First-principles data

In the lab, AlH3 (R-3c) shows a formation enthalpy of -11 kJ/mol. PET-OMAD-S+D3(BJ) (machine-learned potential) predicts that α-alane (AlH₃) has a formation energy of 0.0 eV/atom.

DFT (PBE) gives Hf₇ZrSi₈ (C2, monoclinic) a formation energy of -0.8 eV/atom.

PET-OMat-S (machine-learned potential) gives SnGeSi₄ (Imm2, orthorhombic) a formation energy of 0.1 eV/atom.

DFT (PBE) predicts that Pb₂SnSSe₂ (P3m1, trigonal) has a formation energy of -0.5 eV/atom.

DFT-LDA predicts that FeNi2 (Pmmm) (remark: doubtful: it includes the strain energy of another functional's geometry) has a formation energy of 0.0 eV/atom.

PBE+D3(BJ) predicts that AlGa3Te2SeS (P3m1) has a formation energy of -0.4 eV/atom.

r2SCAN meta-GGA gives AlGa2As3 (P3m1) a formation energy of -0.5 eV/atom.

r2SCAN+D3(BJ) gives AgAu₁₁In₂Sn₂ (I4/mmm, tetragonal) (remark: doubtful: it includes the strain energy of another functional's geometry) a formation energy of -0.1 eV/atom.

Experimentally, LaCu5 (P6/mmm) has a formation enthalpy of -75.7 kJ/mol (298 K). RPBE gives CaCu5-type LaCu₅ (P6/mmm, hexagonal) (remark: doubtful: it includes the strain energy of another functional's geometry) a formation energy of -0.1 eV/atom.

PET-OMAD-S (machine-learned potential) gives MgBC (P6̄m2, hexagonal) a formation energy of 0.0 eV/atom.

DFT-LDA predicts that HfTiBN (R3m) (remark: doubtful: it includes the strain energy of another functional's geometry) has a formation energy of -1.3 eV/atom.

DFT-LDA predicts that a sheet of Sb2TeS2 has a formation energy of -0.1 eV/atom.

revPBE predicts that Si₃Ge₃N₈ (P6̄, hexagonal) (remark: doubtful: it includes the strain energy of another functional's geometry) has a formation energy of -0.3 eV/atom.

DFT (PBEsol) predicts that Sr2HfGeO6 (Fm-3m) has a formation energy of -3.0 eV/atom.

DFT (PBE) gives CuNbO₃ (R3̄c, rhombohedral) a formation energy of -1.9 eV/atom.

DFT-LDA gives Cu2ZrP2 (P-3m1) (remark: doubtful: it includes the strain energy of another functional's geometry) a formation energy of -0.7 eV/atom.